DFT results

trigonal Y2GaBN4 (No. 156)
functional: DFT (PBE)
hole mass (harmonic mean over directions): 1.303 m_e

LaBi2FeO6 (R3)
functional: DFT (PBE)
remark: doubtful
hole mass (harmonic mean over directions): 1.991 m_e

SnSi5Ge6 (P-4m2)
functional: DFT (PBEsol)
remark: doubtful: the gap is so narrow that the bands may be inverted
hole mass (harmonic mean over directions): 0.117 m_e

monoclinic Ge4SSe3 (No. 6)
functional: r2SCAN+rVV10
hole mass (harmonic mean over directions): 1.249 m_e

monoclinic Sn2STe (No. 6)
functional: DFT (PBE)
hole mass (harmonic mean over directions): 0.292 m_e

monoclinic ZnCdCl2Br2 (No. 8), under biaxial strain of +3% in the (100) plane, other dimensions fixed
functional: PBE+D3(BJ)
remark: doubtful
hole mass (harmonic mean over directions): 1.574 m_e

GeO2 (P63/mmc)
functional: DFT (PBEsol)
remark: doubtful
hole mass (harmonic mean over directions): 2.039 m_e

AsAlO3 (R3m), at 4.5 GPa
functional: PBEsol+D3(BJ)
hole mass (harmonic mean over directions): 1.323 m_e

tetragonal SrTiO3 (I4/mcm), -3% biaxial strain in the (001) plane
functional: DFT-LDA
hole mass (harmonic mean over directions): 4.375 m_e
energy relative to the unstrained cell: 24.68 meV/atom
mean in-plane stress, positive in tension: -11.80 GPa

rhombohedral AlInO3 (No. 155), under biaxial strain of -2.25% in the (11-20) plane, other dimensions fixed
functional: PBE+D3(BJ)
remark: doubtful
hole mass (harmonic mean over directions): 1.299 m_e

trigonal Se, under uniaxial strain of +2% in the [11-20] direction, other dimensions fixed
functional: DFT-LDA
remark: doubtful: it relaxed to a cell whose proportions differ from the given one's by over 8%
hole mass (harmonic mean over directions): 0.160 m_e
energy relative to the unstrained cell: 1.043 meV/atom
uniaxial stress, positive in tension: 0.926 GPa
observed: unstrained Se (trigonal, P3121): hole mass 1.4 m_e (density-of-states)

trigonal TiTlCsCl6 (No. 156)
functional: DFT (PBEsol)
remark: doubtful
hole mass (harmonic mean over directions): 1.822 m_e

trigonal Al4YBN6 (No. 156), P = 12 GPa
functional: DFT-LDA
hole mass (harmonic mean over directions): 0.997 m_e

Ba2Sb2O5 (P21/c), +2% biaxial strain in the (001) plane
functional: PBEsol+D3(BJ)
remark: doubtful
hole mass (harmonic mean over directions): 1.323 m_e

rhombohedral NbLi3Te3S (No. 160)
functional: PBEsol+SOC
hole mass (harmonic mean over directions): 0.919 m_e

orthorhombic NbGaBa2O6 (No. 25)
functional: r2SCAN meta-GGA
remark: doubtful
hole mass (harmonic mean over directions): 1.459 m_e